crystal & symmetry & functional & remark & calculated energy band gap [eV] \\
\hline
LiBeAs & P4/nmm & an optimally tuned hybrid with spin-orbit coupling & - & 1.70 \\
Mg$_2$TeO$_5$ & Cmcm & hybrid DFT (HSE06) & - & 4.17 \\
Th2NiSi2 & C2/m & DFT (r2SCAN) & - & 0.00 \\
KCrS2 & R-3m & hybrid DFT (HSE06) & - & 2.50 \\
lithium hexahydroxostannate & P2$_1$/c & hybrid DFT (HSE06) & - & 5.92 \\
SbSe$_2$ & C2/m & hybrid DFT (HSE06) & - & 1.30 \\
Ca4Hf4O11 & Pm & hybrid DFT (HSE06) & - & 1.52 \\
Bi14O16(SO2)(SO4)4 & C2 & hybrid DFT (HSE06) & - & 1.93 \\
Hf$_2$(CN$_2$)N$_2$ & P-3m1 & hybrid DFT (HSE06) & - & 3.56 \\
CuGa$_3$P$_2$Se$_2$ & C2 & hybrid DFT (HSE06) & - & 1.60 \\
double perovskite Ba$_2$MnMoO$_6$ & - & hybrid DFT (HSE06) & - & 2.27 \\
MgB$_3$O$_3$(OH)$_5$·5H$_2$O & P-1 & hybrid DFT (HSE06) & - & 7.10 \\
Na$_5$AgO$_4$ & C2/m & hybrid DFT (HSE06) & - & 2.78 \\
bismuth diselenide & C2/m & hybrid DFT (HSE06) & - & 1.24 \\
SrAlSiN$_3$ & P2$_1$ & hybrid DFT (HSE06) & - & 4.61 \\
Ge$_3$Te$_4$ & R-3m & hybrid DFT (HSE06) & - & 0.00 \\
LiSi$_3$P$_3$ & Pbam & hybrid DFT (HSE06) & - & 2.21 \\
Ca$_5$Si$_3$F & I4/mcm & hybrid DFT (HSE06) & - & 0.00 \\
P4O7Se & P21/c & G0W0 with spin-orbit coupling & - & 6.54 \\
potassium pentafluoroantimonate(III) & Cmcm & hybrid DFT (HSE06) & - & 6.08 \\
CaBeSi$_2$Sb$_4$ & I-4 & hybrid DFT (HSE06) & - & 0.88 \\
Fe$_5$Al$_3$B$_2$ & P4/mbm & DFT (r2SCAN) & - & 0.00 \\
CaSn$_3$Te$_4$ & P4/mmm & r²SCAN+rVV10 & without spin-orbit coupling & 0.26 \\
ordered CdSn$_{0.5}$Si$_{0.5}$As$_2$ & I-4 & HSE06 with spin-orbit coupling & - & 0.84 \\